r²SCAN+rVV10 run on a free-standing (100) film of 6 cation layers cut from polar orthorhombic (Pca21) ZrO2, polar axis c, 1×2 cell, bare, doped with 2 Dy for Zr and 1 O vacancy per 51 Å² cell, dopants in the middle layers (remark: not checked against measurements; the doped film is only metastable) finished: average effective coordination number of Dy = 5.95, mean distance from Dy to its bonded neighbours = 2.232 angstrom, average net Bader charge per Dy atom = 2.08 e, min. Dy–Dy pair distance = 3.72 angstrom, shortest Dy–V_O distance = 2.10 angstrom, average change in bond vectors far from the dopants = 0.12 angstrom